Calculated properties

| crystal | space group | system | functional | result |
|---|---|---|---|---|
| Al2CuNiCo | P3m1 | - | vdW-DF-cx | density of states within about 0.2 eV of the Fermi energy 0.572 states/eV per atom |
| Ti2HfTe6 | P-31m | under biaxial strain of -3% in the (0001) plane | rVV10 | density of states within about 0.2 eV of the Fermi energy 0.512 states/eV per atom; avg. in-plane stress (+ = tension) -2.499 GPa |
| ZrTe | P-6m2 | +1.5% uniaxial strain along [11-20], other dimensions held | HSE | density of states within about 0.2 eV of the Fermi energy 0.099 states/eV per atom; total energy per atom referenced to zero strain 2.331 meV per atom; longitudinal stress in uniaxial tension (+) or compression (−) 2.065 GPa |
| Al4AsS3 | I4/mmm | - | HISS | density of states within about 0.2 eV of the Fermi energy 0.289 states/eV per atom |
| Ru2WNbTa2 | Cmmm | P = 20 GPa | GGA-PBEsol | density of states within about 0.2 eV of the Fermi energy 0.644 states/eV per atom |
| ZnAgAuHf | F-43m | cell parameters taken from HfAuCuZn | HSE | density of states within about 0.2 eV of the Fermi energy 0.253 states/eV per atom; Fermi-surface average of v_F 7.741 10⁵ m/s |
| AlMn3Cr2 | P4/mmm | - | DFT-LDA | density of states within about 0.2 eV of the Fermi energy 0.709 states/eV per atom |
| V3Ti2C4 | C2/m | - | GGA-PBEsol | density of states within about 0.2 eV of the Fermi energy 0.417 states/eV per atom; shear modulus (VRH average) 162.1 GPa; Hill-averaged Young's modulus 397.3 GPa; Poisson's ratio (Hill) 0.226; isotropic aggregate V_P 9.160 km s⁻¹; v_t (polycrystal) 5.454 km s⁻¹ |
| L12 Pd3Au | Pm-3m | - | HSE | density of states within about 0.2 eV of the Fermi energy 0.761 states/eV per atom; Fermi-surface average of v_F 3.991 10⁵ m/s |
| Sn2YMg | P4/mmm | - | r²SCAN | density of states within about 0.2 eV of the Fermi energy 0.435 states/eV per atom; Fermi-surface average of v_F 7.467 10⁵ m/s |
| CuMoTi | P4/nmm | under biaxial strain of -1.5% in the (100) plane | DFT-LDA | density of states within about 0.2 eV of the Fermi energy 0.534 states/eV per atom |
| NbZrHfN2 | R3m | - | HSEsol | density of states within about 0.2 eV of the Fermi energy 0.292 states/eV per atom |
| InSbO2 | P6_3/mmc | - | r²SCAN | density of states within about 0.2 eV of the Fermi energy 0.142 states/eV per atom |
| 1T-TaS2 | P-3m1 | +2.4% biaxial (0001) strain at constant perpendicular cell length | DFT-LDA | density of states within about 0.2 eV of the Fermi energy 0.559 states/eV per atom; Fermi-surface average of v_F 4.920 10⁵ m/s; total energy per atom referenced to zero strain 14.11 meV per atom; avg. in-plane stress (+ = tension) 4.910 GPa |
| PdSn2 | Fm-3m | - | r²SCAN | density of states within about 0.2 eV of the Fermi energy 0.357 states/eV per atom; Fermi-surface average of v_F 10.25 10⁵ m/s |
| CaAg3Ga | I4mm | on the lattice of BaAg3Ga | HSE | density of states within about 0.2 eV of the Fermi energy 0.402 states/eV per atom |